Simulation summary

Al4As2S3 (Pna21) was studied in HSE, where its calculated lowest direct bandgap equals 3.53 eV.

orthorhombic ordered Cd0.5Zn0.5P2 (#33) was studied in HSEsol, where its calculated lowest direct bandgap equals 1.99 eV, its calculated band gap with SOC equals 1.91 eV, its theoretical density equals 3.94 g/cm^3 and its decomposition energy (negative if stable) equals 27 meV/atom.

monoclinic GdLu3O6 (gadolinium lutetium oxide) (#6) was studied in HSE, where its calculated lowest direct bandgap equals 5.34 eV and its calculated band gap with SOC equals 5.24 eV.

rhombohedral As2Se2S (#166) was studied in HSE, where its calculated lowest direct bandgap equals 0.86 eV and its calculated band gap with SOC equals 0.79 eV. When As2Se2S (amorphous) is measured, the optical gap is 1.94 eV.